crystal & space group & case & method & remark & result \\
\hline
Rh5In6(0 0 1) surface & Immm & t_film = 6.8 Å & r²SCAN & - & DOS near E_F (about ±0.2 eV) 0.447 states/eV per atom \\
Co2Ag2CuRu & C2/m & - & MACE-MPA-0 (machine-learned potential) & doubtful: the cell and its end members may not have kept one structure & E_mix (ref. CoAgCu and CoAgRu, both P2/m) 18.64 meV atom⁻¹ \\
Zr3InCN & P-3m1 & - & r2SCAN+D3(BJ)-ATM & - & DOS near E_F (about ±0.4 eV) 0.358 states/eV per atom \\
Ag2Cu3 & - & (101) film, about 8 Å thick, with Ir for the outermost Ag & HSE & - & calculated band gap 0.00 eV \\
Sr2ScIr4Ge3 & P-4m2 & - & SOGGA & - & DOS near E_F (about ±0.4 eV) 0.458 states/eV per atom \\
MgCdZnO3 & P2/m & - & r²SCAN & - & lattice constant a 5.439 Å; length of lattice vector b 3.128 Å; c-axis lattice parameter 7.654 Å \\
RuRh2Pd(10-10) surface & R-3m & t_film = 7.7 Å & GGA-PBEsol & - & E_surf 2.71 J/m^2 \\
Zr11ScNb2Rh10 & Cm & - & r2SCAN+SOC & - & DOS near E_F (about ±0.4 eV) 0.690 states/eV per atom \\
BaCaCoNaN & Imma & - & AM05 & - & DOS near E_F (about ±0.4 eV) 0.587 states/eV per atom \\
Pd4Cu3In2(1 0 0) surface & C2/m & t_film = 8.0 Å & r2SCAN+SOC & - & calculated band gap 0.00 eV \\
Sr2MgAu4Ge3 & P-4m2 & neutral interstitial O atom, 30-site supercell & GGA-PBEsol & - & DOS near E_F (about ±0.4 eV) 0.375 states/eV per atom \\
TiNi2Si6 & P-3m1 & - & TM & doubtful: it includes the strain energy of another functional's geometry & E_form -0.42 eV per atom \\
Ca2MgPd4Sb3 & P-4m2 & neutral Ca-on-Sb antisite defect (5-fold site), 30-atom cell, μ_i = μ_i(pure element) & r²SCAN & - & defect formation enthalpy ΔH_f 1.18 eV \\
BaIr & P63/mmc & (11-20) surface, 7.9 Å film & PET-OMat-S (machine-learned potential) & - & E_surf 0.69 J/m^2 \\
GaAlP2 & P3m1 & neutral Al vacancy (site 3 of 4), 48-atom cell, from the pure elements & MACE-MPA-0 (machine-learned potential) & - & defect formation enthalpy ΔH_f 3.98 eV \\
Sr2FeNiO6 & Fm-3m & neutral Fe vacancy, 40-atom cell, μ_i = μ_i(pure element) & GGA-PBEsol & - & defect formation enthalpy ΔH_f 7.04 eV \\
Sc2ZrO & Cmmm & - & HISS & - & DOS near E_F (about ±0.4 eV) 0.596 states/eV per atom \\
CdHg2ZnS4 & R3m & neutral S vacancy (next to 3 Cd and 1 Hg), 32-site supercell & evGW0@PBEsol & - & calculated widest band gap in the vicinity of the Fermi level 1.332 eV; calculated E_gap (HOMO-LUMO) 1.332 eV \\
Ni5Si & P-62m & (10-10) surface, 3.7 Å film & r²SCAN & - & vacuum work function 4.20 eV \\
Ba4SnS5 & I4/m & - & LDA & - & electron effective mass 0.45 m0 \\
CsSnBi & P63mc & (10-10) surface, 7.9 Å film & optB86b-vdW & - & calculated band gap 0.00 eV \\
SrPd4Ag & F-43m & Ba-for-Sr substitution, site fraction 1/4 & r²SCAN & - & DOS near E_F (about ±0.4 eV) 0.583 states/eV per atom \\
Si5Ge3Sn2 & Imm2 & neutral interstitial Li atom, 30-atom cell, μ_i = μ_i(pure element) & PET-MAD-S 1.6 (machine-learned potential) & - & defect formation enthalpy ΔH_f -0.23 eV \\
InGa2Al3P6 & P3m1 & neutral P vacancy (next to 3 Al and 1 Ga), 48-site supercell & r2SCAN+rVV10 & - & maximum local spin moment 0.086 Bohr magnetons \\